{"compound": "tetragonal Sr₂CoPdN", "space_group": "P4/mmm, No. 123", "system": "K_Sr, 1 in every 12 substituted", "method": "r²SCAN", "substitution energy [eV]": 1.78}
{"compound": "In5AlP4Sb2", "space_group": "P1", "system": "Ge substituting for In (site 1 of 5), 1 in 20", "method": "r²SCAN+D3(BJ)-ATM", "remark": "doubtful", "substitution energy [eV]": 0.91}